First-principles data

compound, case, functional, remark, reaction energy of ligand uptake [eV]
"F-covered monoclinic HfO2(-111), 18.3 F atoms/nm²", "reaction Hf* + pyridine(g) → Hf(py)* (py = pyridine) at a top Hf atom (originally bonded to 6 F; already out on the surface, 6.3 Å from its lattice site), rebuilt surface geometry, in-plane cell area 1.31 nm²", rev-vdW-DF2//r2SCAN+rVV10, "not checked against measurements; the surface has many rebuilt forms, and lower ones may exist; the surface is metastable, as it has a lower form", -1.46
clean amorphous Al2O3 surface, "reaction Al* + CH3OH(g) → Al(OCH3)* + H* (on O) at a top Al atom (originally bonded to 3 O), in-plane supercell area: 1.11 nm2", HSE06-D3(BJ)//r2SCAN+rVV10, not checked against measurements; one patch of a glass that a learned potential made, -2.49